DFT results

With r²SCAN with spin-orbit coupling, self-consistent, we obtain for L10 MnIr (P4/mmm) a MCA constant K from self-consistent r2SCAN calculations of -21.94 MJ/m³ and a MCA energy per magnetic atom calculated self-consistently with r²SCAN of -3.714 meV.
With r²SCAN with spin-orbit coupling, self-consistent, we obtain for Mn2Pd3 (I4/mmm) a MCA constant K from self-consistent r2SCAN calculations of -0.72 MJ/m³ and a MCA energy per magnetic atom calculated self-consistently with r²SCAN of -0.166 meV.
Calculations on tetragonal NaFe4B4 (P42/n) with r²SCAN with spin-orbit coupling, self-consistent yield a MCA constant K from self-consistent r2SCAN calculations of -0.92 MJ/m³ and a MCA energy per magnetic atom calculated self-consistently with r²SCAN of -0.133 meV.
Calculations on rhombohedral Fe6CoGe (R-3m) with r²SCAN with spin-orbit coupling, self-consistent yield a MCA constant K from self-consistent r2SCAN calculations of 0.72 MJ/m³ and a MCA energy per magnetic atom calculated self-consistently with r²SCAN of 0.061 meV.